Simulation summary

According to r²SCAN, K4Ti2ZnAs4 in P-42m (remark: the magnetic order is undecided) has a magnetic moment of 0.18 μB/atom. At the r²SCAN level, orthorhombic CaFeIn in Cmmm, #65 (remark: the magnetic order is undecided) shows a largest atomic moment of 2.87 μB, a magnetisation of 0.45 T, a size of the spin polarisation at Fermi level of 28 % and a lead of parallel spins over the best other order of 0.0 meV per magnetic atom. According to r²SCAN, PaNiAg4 in F-43m has a computed band gap of 0.00 eV. According to r²SCAN, tetragonal TiNbS in P4/nmm, #129 has a shear modulus of 46 GPa and a Young's modulus of 111 GPa. According to r2SCAN+rVV10, rhombohedral PbSnSe$_{2}$ in R$\bar{3}$m, #166 has a magnetic moment of 0.00 μB/atom. According to r2SCAN+rVV10, monoclinic YMo$_{2}$N$_{5}$ in C2/c, #15 has a magnetic moment of 0.00 μB/atom. At the r²SCAN level, trigonal Co$_{3}$RhBi$_{4}$ in P$\bar{3}$m1, #164 shows a volume of 20.4 Å³/atom. At the a learned potential, on a structure that the potential relaxed and DFT didn't level, orthorhombic LiFe$_{2}$NbO$_{6}$ in Pbcn, #60 shows a volume by a learned potential, on a structure that it relaxed and DFT didn't of 11.07 Å³ per atom, a formation energy by a learned potential, on a structure that it relaxed and DFT didn't of -2.201 eV per atom and an energy above rivals by a learned potential, on a structure that it relaxed and DFT didn't of 75 meV per atom. According to r²SCAN, monoclinic Nb$_{4}$Cr$_{3}$Cu$_{3}$ in Cm, #8 has a density of 8.17 g/cm³, an energy above competing phases of 63 meV/atom, a cohesive energy of 4.73 eV/atom and a states at Fermi level of 0.60 per eV per atom. According to r²SCAN, Ti2SiN4 in Cmmm has a volume of 10.0 Å³/atom. According to r²SCAN, tetragonal GaSi$_{3}$ in I$\bar{4}$2d, #122 has a formation energy of 0.18 eV/atom. At the r2SCANh level, cubic Na$_{2}$NiH$_{6}$ in Fm$\bar{3}$m, #225 shows a magnetic moment of 0.00 μB/atom.